Compound, System, Functional, Remark, Total ionization cross section at an incident electron energy of 70 eV [Å²], Total ionization cross section at an incident electron energy of 100 eV [Å²], Total ionization cross section at an incident electron energy of 200 eV [Å²], Total ionization cross section at an incident electron energy of 500 eV [Å²], Total ionization cross section at an incident electron energy of 1000 eV [Å²]
gaseous IrF(NH2), name: amidofluoroiridium, binary-encounter-Bethe (BEB) theory on G0W0 levels//ωB97X-D3(BJ), not checked against measurements; a ground state's spin is unsure, 10.6, 10.5, 8.71, 5.33, 3.28
gaseous VS2, name: vanadium disulfide, binary-encounter-Bethe (BEB) theory on G0W0 levels//ωB97X-D3(BJ), not checked against measurements, 12.4, 11.7, 9.02, 5.20, 3.13
gaseous ZrH(vinyl)3, name: hydridotrivinylzirconium, binary-encounter-Bethe (BEB) theory on G0W0 levels//ωB97X-D3(BJ), not checked against measurements, 22.0, 21.0, 16.3, 9.41, 5.67
gaseous ReO2Cl, name: chlorodioxorhenium, binary-encounter-Bethe (BEB) theory on G0W0 levels//ωB97X-D3(BJ), not checked against measurements, 10.6, 10.6, 8.80, 5.36, 3.30
gaseous InCp, name: (cyclopentadienyl)indium, binary-encounter-Bethe (BEB) theory on G0W0 levels//ωB97X-D3(BJ), not checked against measurements, 17.0, 16.3, 13.0, 7.71, 4.71
gaseous TeI4, name: tellurium tetraiodide, binary-encounter-Bethe (BEB) theory on G0W0 levels//ωB97X-D3(BJ), not checked against measurements, 27.5, 24.8, 17.6, 9.51, 5.57
gaseous GaCl2(NMe2), name: dichloro(dimethylamido)gallium, binary-encounter-Bethe (BEB) theory on G0W0 levels//ωB97X-D3(BJ), not checked against measurements, 17.4, 17.0, 13.6, 8.22, 5.08
gaseous CoCl2(AsH3), name: (arsine)dichlorocobalt, binary-encounter-Bethe (BEB) theory on G0W0 levels//ωB97X-D3(BJ), not checked against measurements, 14.6, 14.4, 11.7, 7.14, 4.40